Formula & Symmetry & Case & Theory & Remark & Specific surface energy [J m⁻²] \\
\hline
Ni3Sn3Bi & Cm & (010) surface, 10.2 Å film & MACE-MPA-0 (machine-learned potential) & - & 0.87 \\
TiTaSi$_{2}$ & #187 & (11-20) facet, 5.8 Å thick layer & PET-OMAD-S (machine-learned potential) & - & 1.95 \\
MgCdZnO$_{3}$ & #11 & (100) facet, 5.5 Å thick layer & SevenNet-l3i5+D3(BJ) (machine-learned potential) & - & 1.91 \\
Ni2Cu3 & I4/mmm & (110) surface, 3.5 Å film & r2SCAN & doubtful: it includes the strain energy of another functional's geometry & 2.01 \\
Nb3CN2 & C2/m & (100) surface, 9.4 Å film & PET-OMat-S (machine-learned potential) & - & 2.58 \\
In$_{2}$AlNAs$_{2}$ & #44 & (100) facet, 7.7 Å thick layer & PBE & - & 0.27 \\
ScCu$_{2}$AlO$_{4}$ & #12 & (010) facet, 6.1 Å thick layer & PBEsol & - & 1.00 \\
ordered PtGe$_{0.5}$Si$_{0.5}$ & #31 & (100) facet, 7.3 Å thick layer & PET-OMAD-S (machine-learned potential) & - & 1.53 \\